At the GGA-PBEsol level, Sc2FeRh5B2 in P4/mbm shows an a-axis resistivity at 300 K of 76 μΩ-cm and a ρ_c(300 K) of 19 μΩ-cm.